Calculated properties

interstitial C near the interface of SiO2 on 4H-SiC(11-20), 4.7 Å into the amorphous SiO2 from interface 1, bonded to 2 O + 1 Si at charge +2, bonded to 1 O + 2 Si at charge -2
functional: HISS
remark: one site in one model; one charge is only metastable; not converged with the cell's size; the same calculation in HSE06 missed its lab check
(-1/-2) charge transition level above the VBM of 4H-SiC: 4.14 eV